Calculated properties

## Zn atom added to borophosphosilicate glass (3 B : 2 P : 14 Si), 0 charge state, average over supercells
r2SCAN meta-GGA results
remark: the glass is a bond-switching model
Bader charge of Zn at the transition state of migration: 1.18 e
saddle-point net spin moment for migration: 0.0 μ_B
minimum Zn–neighbour separation at the saddle point of the migration path: 1.86 Å
glass strain energy at the top of the migration barrier: 6.71 eV

## Ir (Fm-3m), cleavage through a sheet of Zn on Ir sites in the (111) plane, 3.91 Zn per nm² or 1 per 4 primitive cells of the plane, neutral cell, cut between atomic planes 2.22 Å apart, with Zn on the relaxed surface after cleaving
r2SCAN meta-GGA results
q_Bader(Zn): 0.63 e
shortest zinc-iridium distance: 2.732 Å
Zn height above the topmost host atom: 0.28 Å

## amorphous TiSi with one added Zn atom, optimized from starting points in the largest free-volume pockets, avg. over sites
r2SCAN meta-GGA results
remark: a learned potential made the glass
net Bader charge on Zn in the relaxed resting position: -0.44 e
Zn Bader volume at the local minimum: 14.6 Å3
μ(Zn) at the equilibrium site: 0 μ_B
d_min(Zn–X) at rest, X = any neighbouring atom: 2.32 Å

## an extra Zn atom in amorphous Ti47N33O20, relaxed from the largest voids, mean over sites
r2SCAN meta-GGA results
remark: a learned potential made the glass
net Bader charge on Zn in the relaxed resting position: 0.35 e
Zn Bader volume at the local minimum: 13.5 Å3
μ(Zn) at the equilibrium site: 0 μ_B
d_min(Zn–X) at rest, X = any neighbouring atom: 2.02 Å

## hydroxylated wurtzite ZnO(0001) surface with 5.6 OH per nm² in bridge sites, surface Zn atom (bonded to 3 O, and to Cl of the adsorbate; 1.4 Å below the adsorbate-free surface's top heavy atom; one of 2 alike) beside reacted HCl (split into Cl (on Zn) and H (on O)), at a coverage of 0.92/nm²
r2SCAN on r2SCAN+rVV10 geometries results
remark: the slab has an unscreened polarization field; other products may be lower
initial-state Bader charge of Zn (no core hole): 1.24 e
atoms-in-molecules (AIM) charge on Zn with the core vacancy present and its charge counted: 1.81 e
spread of initial-state Zn 2p3/2 binding-energy shifts over like sites (maximum minus minimum): 0.16 eV

## hexagonal NbSi2 (P6222, #180), zinc diffusion via vacancies, Si-site substitutional–vacancy pair, vacancy also on the Si site
r2SCAN meta-GGA results
Bader charge on Zn in the most stable configuration: -0.06 e
magnetic moment of Zn in the lowest-energy state: 0 μ_B
relaxation volume in the lowest-energy state: 1.6 Å3
d_min(Zn-Si) in the lowest-energy configuration: 2.51 Å
d_min(Zn-Nb) in the lowest-energy configuration: 2.68 Å

## orthorhombic TiSi (Pnma, #62), diffusion of interstitial zinc, b < c < a
r2SCAN meta-GGA results
Bader charge on Zn in the most stable configuration: -0.69 e
magnetic moment of Zn in the lowest-energy state: 0 μ_B
relaxation volume in the lowest-energy state: 17.2 Å3
d_min(Zn-Ti) in the lowest-energy configuration: 2.33 Å
d_min(Zn-Si) in the lowest-energy configuration: 2.34 Å

## sphalerite ZnSe, germanium-on-zinc substitution (Ge_Zn), charge 0, atom: Zn with 4 Se at 2.44 to 2.45 Å, 4.1 Å from the defect
r2SCAN meta-GGA results
ground-state partial charge on zinc from Bader analysis: 0.81 e
Δq_Bader(Zn) relative to the pristine bulk: 0.00 e

## W2C (P-31m), Zn migration by the interstitial mechanism
r2SCAN meta-GGA results
Bader charge on Zn at the saddle point: -0.18 e
transition-state zinc magnetic moment: 0 μ_B
V_rel (saddle point): 14.6 Å3
closest Zn-W contact in the saddle-point configuration: 2.25 Å
closest Zn-C contact in the saddle-point configuration: 2.66 Å